DFT results

Task: estimate the PET-OMAD-S (machine-learned potential) result for chalcopyrite copper gallium ditelluride ((001)-plane biaxial strain: +1.6%, cell clamped out of plane).
Answer: lowest zone-center optical phonon frequency (negative if imaginary) 52.97 cm^-1

Task: estimate the rVV10 result for PbZnTe2 (space group P3m1).
Answer: lowest zone-center optical phonon frequency (negative if imaginary) 16.27 cm^-1

Task: estimate the GGA-PBEsol result for CuPt-type In0.5Ga0.5As.
Answer: lowest zone-center optical phonon frequency (negative if imaginary) 45.77 cm^-1

Task: estimate the SevenNet-l3i5 (machine-learned potential) result for B11 TiAu.
Answer: lowest zone-center optical phonon frequency (negative if imaginary) 72.80 cm^-1

Q: What does SevenNet-0 (machine-learned potential) give for double perovskite Cs2AgAsCl6 (space group Fm-3m, no. 225)?
A: The lowest zone-center optical phonon frequency (negative if imaginary) is 32.75 cm^-1.

Task: estimate the PBE+D3(BJ) result for CdI2-type hafnium(IV) selenide (-1.5% isotropic strain within the (0001) plane).
Answer: lowest zone-center optical phonon frequency (negative if imaginary) 97.45 cm^-1

Task: estimate the PET-OMAD-S (machine-learned potential) result for Sn6TeS2Se3 (space group Cm, no. 8).
Answer: lowest zone-center optical phonon frequency (negative if imaginary) 27.34 cm^-1

Q: What does PBE+D3(BJ) give for gallium monotelluride (space group P63/mmc, no. 194) (lattice fixed to that of GaSe)?
A: The lowest zone-center optical phonon frequency (negative if imaginary) is 34.08 cm^-1.

Q: What does PET-OMat-S (machine-learned potential) give for zinc-blende CdSe (space group F-43m) (+1.5% uniaxial strain along [001])?
A: The lowest zone-center optical phonon frequency (negative if imaginary) is 153.5 cm^-1.

Q: What does GFN1-xTB (tight binding) give for Ge3Si (space group P3m1) (+5.4% shear strain between [1-100] and [0001])?
A: The lowest zone-center optical phonon frequency (negative if imaginary) is 54.63 cm^-1.

Task: estimate the GGA-PBEsol result for ordered Ga0.5Al0.5P (space group Pmc21, no. 26).
Answer: lowest zone-center optical phonon frequency (negative if imaginary) 73.61 cm^-1, average high-frequency dielectric constant 9.411 and isotropically averaged refractive index n(λ → ∞) 3.068

Task: estimate the PBE+D3(BJ) result for ice VIII (dihydrogen monoxide) (-0.5% isotropic strain within the (001) plane).
Answer: lowest zone-center optical phonon frequency (negative if imaginary) 195.6 cm^-1 and average high-frequency dielectric constant 2.457
Experiment gives unstrained H2O (ice, P63/mmc) an electronic permittivity of 1.72 (optical value).

Task: estimate the MACE-MPA-0 (machine-learned potential) result for SrSnO2 (space group R3m).
Answer: lowest zone-center optical phonon frequency (negative if imaginary) 101.1 cm^-1

Q: What does DFT-LDA give for zirconium(IV) silicate (space group F-43m, no. 216)?
A: The lowest zone-center optical phonon frequency (negative if imaginary) is 26.29 cm^-1.

Q: What does MACE-MPA-0 (machine-learned potential) give for a sheet of Ge2PBr (under an in-plane biaxial strain of -1%)?
A: The lowest zone-center optical phonon frequency (negative if imaginary) is -37.98 cm^-1.

Q: What does PET-OMat-S (machine-learned potential) give for indium scandium oxide (InScO3) (space group P63/mmc, no. 194) (lattice fixed to that of InGaO3)?
A: The lowest zone-center optical phonon frequency (negative if imaginary) is 69.22 cm^-1.

Task: estimate the PET-OMAD-S (machine-learned potential) result for lithium hafnium molybdenum oxide (Li2HfMoO6) (space group R3, no. 146).
Answer: lowest zone-center optical phonon frequency (negative if imaginary) 142.4 cm^-1

Q: What does GGA-PBE give for GaInAsSb (space group R3m, no. 160)?
A: The lowest zone-center optical phonon frequency (negative if imaginary) is 43.26 cm^-1.

Q: What does SevenNet-l3i5 (machine-learned potential) give for tetragonal BaTiO3 (space group P4mm) (+2% uniaxial strain along [100])?
A: The lowest zone-center optical phonon frequency (negative if imaginary) is -239.2 cm^-1.

Task: estimate the GGA-PBE result for Al2NP (space group P3m1, no. 156).
Answer: lowest zone-center optical phonon frequency (negative if imaginary) 146.2 cm^-1

Q: What does MACE-MPA-0 (machine-learned potential) give for niobium monophosphide (space group I41md, no. 109) (-0.5% isotropic strain within the (001) plane)?
A: The lowest zone-center optical phonon frequency (negative if imaginary) is 141.3 cm^-1.

Task: estimate the PET-MAD-S 1.6 (machine-learned potential) result for MgGa2GeN4 (space group Pmm2) (+2% biaxial strain in the (001) plane).
Answer: lowest zone-center optical phonon frequency (negative if imaginary) 150.4 cm^-1

Q: What does GGA-PBEsol give for Ba2TiSnO6 (space group Amm2) (+1.6% uniaxial strain along [100])?
A: The lowest zone-center optical phonon frequency (negative if imaginary) is 93.90 cm^-1, the average high-frequency dielectric constant is 5.170 and the isotropically averaged refractive index n(λ → ∞) is 2.274.

Q: What does r²SCAN give for PbGaSnH (space group P3m1)?
A: The lowest zone-center optical phonon frequency (negative if imaginary) is -87.19 cm^-1.

Q: What does PET-MAD-S 1.6 (machine-learned potential) give for TaVS5 (space group Pm)?
A: The lowest zone-center optical phonon frequency (negative if imaginary) is 31.47 cm^-1.

Task: estimate the GGA-PBEsol result for In3Ga2AlP6 (space group C2).
Answer: lowest zone-center optical phonon frequency (negative if imaginary) 75.10 cm^-1

Task: estimate the GGA-PBEsol result for SrGa2 (space group P6/mmm) (+1.6% uniaxial strain along [1-100]).
Answer: lowest zone-center optical phonon frequency (negative if imaginary) 70.70 cm^-1

Task: estimate the GGA-PBEsol result for titanium monosilicide (space group Cmmm, no. 65) (+2.25% isotropic strain within the (001) plane).
Answer: lowest zone-center optical phonon frequency (negative if imaginary) 142.6 cm^-1

Q: What does GGA-PBEsol give for InGaP2 (space group P3m1) (+2.4% biaxial strain in the (0001) plane)?
A: The lowest zone-center optical phonon frequency (negative if imaginary) is 60.16 cm^-1.

Task: estimate the PBE+D3(BJ) result for In3GaSe3S (space group P3m1, no. 156) (-1.5% isotropic strain within the (0001) plane).
Answer: lowest zone-center optical phonon frequency (negative if imaginary) 18.25 cm^-1

Task: estimate the PET-OMat-S (machine-learned potential) result for Ti7CN6 (space group R-3m).
Answer: lowest zone-center optical phonon frequency (negative if imaginary) 101.8 cm^-1

Q: What does rev-vdW-DF2 give for Pb4SSe3 (space group Pmm2)?
A: The lowest zone-center optical phonon frequency (negative if imaginary) is 14.62 cm^-1.